Simulation summary

- one additional B atom incorporated in an amorphous Ti₃₅Si₂₂N₄₃ matrix, arithmetic mean over the sampled cells, lowest-energy position: DFT-r2SCAN (remark: a most stable site has a host atom moved to another place, and a lower one may have been missed; a learned potential made the glass) r_min from B to the host 1.63 Å, boron coordination number 6